## orthorhombic Mo₄NiCuAl₁₀ [#47], V(Al)× center (next to 6 Al, 2 Cu and 4 Mo), 32-atom supercell, referenced to the pure elements
PET-OMat-S (machine-learned potential) results
formation energy: 2.50 eV